Computed values

r2SCAN+rVV10 predicts that bare Ru(10-10) following nitrogen adsorption, 2.2 × 10¹⁴ cm⁻² N added (A = 0.92 nm² per surface cell) (remark: from a provisional projection; r2SCAN+rVV10's magnetism here may be an artefact) has a mean ICOHP of the intact Ru–Ru back bonds before modification, for surface Ru bonded to 1 N of the added atoms of -1.61 eV and a final-state average ICOHP of the unbroken back bonds to Ru of surface Ru atoms having 1 added N neighbours of -1.39 eV.